| compound | space group | case | theory | cell volume per atom [Å3/atom] |
|---|---|---|---|---|
| TiTa₂SiC₄ | R3m | - | DFT-r2SCAN | 10.3 |
| Cd6Cu | R-3 | - | DFT-PBEsol | 19.5 |
| La₃Pt₇Pd₂ | R3̄m | - | DFT-r2SCAN | 19.3 |
| PtCu₅ | P2/m | - | DFT-PBEsol | 12.1 |
| In₂Ga₂PSb₃ | P3m1 | -2.4% (0001) biaxial strain | optPBE-vdW | 30.1 |
| LaWO₄ | Cmmm | - | DFT-PBEsol | 14.2 |
| Fe₂Rh₈Zn₂SnPb₃ | I4/mmm | -1.6% strain applied along the [001] axis | DFT-PBEsol | 15.2 |
| In₃AlSbP₂As | Ima2 | -1% (001) biaxial strain | DFT-PBEsol | 26.6 |